DFT results

orthorhombic Al₄P₂AsSb in Pmm2 by PET-OMat-S (machine-learned potential) (remark: without LO-TO splitting) -> ω_max(Γ) 390 cm⁻¹
trigonal indium gallium aluminum oxide (In₂GaAlO₄) in P-3m1 by MACE-MPA-0 (machine-learned potential) (remark: without LO-TO splitting) -> ω_max(Γ) 585 cm⁻¹
tetragonal zirconium titanium nitride (ZrTiN₂) in P4/mmm, uniaxial strain ∥ [001]: -1.5% by GGA-PBE (remark: without LO-TO splitting) -> ω_max(Γ) 588 cm⁻¹
cubic aluminum indium phosphide (AlIn₃P₄) in P-43m by PET-OMat-S (machine-learned potential) (remark: without LO-TO splitting) -> ω_max(Γ) 380 cm⁻¹
SiC7 in P-43m, +2.4% biaxial strain in the (001) plane, other dimensions held by PET-OMat-S (machine-learned potential) (remark: without LO-TO splitting) -> ω_max(Γ) 1151 cm⁻¹
hexagonal potassium lithium telluride (KLiTe₂) in P6₃/mmc, under 2 GPa pressure by GGA-PBE (remark: without LO-TO splitting) -> ω_max(Γ) 203 cm⁻¹
rhombohedral LiHV₂O₆ in R3, same cell size and shape as LiHNb₂O₆ by PET-OMAD-S (machine-learned potential) (remark: without LO-TO splitting) -> ω_max(Γ) 1179 cm⁻¹
monoclinic indium gallium telluride (In₃GaTe₄) in Pm by PBE+D3(BJ) (remark: without LO-TO splitting) -> ω_max(Γ) 234 cm⁻¹
Li2VCoS4 in C2/m by SevenNet-0 (machine-learned potential) (remark: without LO-TO splitting) -> ω_max(Γ) 316 cm⁻¹
cubic GeSi₇ in P-43m, biaxial ε_∥ = -3.6%, (001) plane by GGA-PBE (remark: without LO-TO splitting) -> ω_max(Γ) 517 cm⁻¹
trigonal AlGa₂BAs₄ in P3m1, uniaxial strain ∥ [1-100]: -3% by GFN1-xTB (tight binding) (remark: without LO-TO splitting) -> ω_max(Γ) 598 cm⁻¹
hexagonal WC, same cell size and shape as WN by PET-OMAD-S (machine-learned potential) (remark: without LO-TO splitting) -> ω_max(Γ) 648 cm⁻¹
ZrCo3B2 in P6/mmm, +1% uniaxial strain along [11-20] by GGA-PBEsol (remark: without LO-TO splitting) -> ω_max(Γ) 678 cm⁻¹
tetragonal strontium tin titanium oxide (Sr₃SnTi₂O₉) in P4/mmm by MACE-MPA-0 (machine-learned potential) (remark: without LO-TO splitting) -> ω_max(Γ) 751 cm⁻¹
trigonal Cd₃Se₂Te in P3m1, biaxial ε_∥ = +1%, (0001) plane by MACE-MPA-0+D3(BJ) (machine-learned potential) (remark: without LO-TO splitting) -> ω_max(Γ) 182 cm⁻¹
rhombohedral indium aluminum phosphide (InAl₄P₅) in R3m by SevenNet-l3i5 (machine-learned potential) (remark: without LO-TO splitting) -> ω_max(Γ) 419 cm⁻¹
tetragonal lithium iron zinc arsenide (LiFe₂ZnAs₂) in P4mm, uniaxial strain ∥ [001]: +1% by MACE-MPA-0 (machine-learned potential) (remark: without LO-TO splitting) -> ω_max(Γ) 375 cm⁻¹
Hf3CN2 in I4/mmm by MACE-MPA-0 (machine-learned potential) (remark: without LO-TO splitting) -> ω_max(Γ) 513 cm⁻¹
rhombohedral gallium aluminum phosphide (GaAlP₂) in R3m, same cell size and shape as GaAlAs₂ by GGA-PBE (remark: without LO-TO splitting) -> ω_max(Γ) 362 cm⁻¹
ZrSSe, two-dimensional crystal, biaxial strain ε_∥ = +3% by PET-OMat-S (machine-learned potential) (remark: without LO-TO splitting) -> ω_max(Γ) 289 cm⁻¹
tetragonal zinc mercury sulfide (ZnHg₄S₅) in I-4m2 by DFT-LDA (remark: without LO-TO splitting) -> ω_max(Γ) 307 cm⁻¹
hexagonal Ce₂BeAs₂Te in P-6m2 by SevenNet-l3i5 (machine-learned potential) (remark: doubtful: it relaxed to a cell whose proportions differ from the given one's by over 8%; without LO-TO splitting) -> ω_max(Γ) 872 cm⁻¹
tetragonal indium aluminum phosphide (In₆AlP₇) in I-4m2 by GFN1-xTB (tight binding) (remark: without LO-TO splitting) -> ω_max(Γ) 365 cm⁻¹
lead telluride (PbTe), two-dimensional crystal by GGA-PBE (remark: without LO-TO splitting) -> ω_max(Γ) 140 cm⁻¹